When the reaction NiCp(NO)* → Ni(cyclo[CCHCHCHCH])(NO)* + H* on Ni-terminated δ-Ni2Si(100) (axes b < a < c) is calculated with RPBE//rev-vdW-DF2 (remark: this method puts whole depositions too far uphill), the ΔE_rxn (species adsorbed separately) is 0.86 eV.
We ran HSE06-D3(BJ)//r2SCAN+rVV10 on the reaction OH* + Hthd → thd* + H2O (Hthd = 2,2,6,6-tetramethyl-3,5-heptanedione (enol)) on amorphous SiO2 with 4.1 OH per nm² (1.45 nm² cell) (remark: not checked against measurements; one patch of a glass that a learned potential made; the slab has a lower form) and found that its energy of the adsorbed products relative to the separated reactants is -0.67 eV, its ΔE_r for non-interacting reactants going to non-interacting products is -0.32 eV and its by-product desorption energy is 0.35 eV.
When the reaction Al(Me-amd)* → Al* + Me-amd* on Al/Rh-terminated RhAl(110) (Me-amd: N,N'-dimethylacetamidinate) is calculated with optB88-vdW//rev-vdW-DF2 (remark: this method puts whole depositions too far uphill), the ΔE_rxn (species adsorbed separately) is 0.98 eV.
We ran r2SCAN+rVV10 on the reaction S (adatom) + Ge (top layer) → S (top layer) + Ge (adatom) (an adatom's exchange into the top layer) on clean Si(001)-2×1, with its top layer of Ge (2.36 nm² cell) (remark: not checked against measurements) and found that its energy of reaction is -0.41 eV.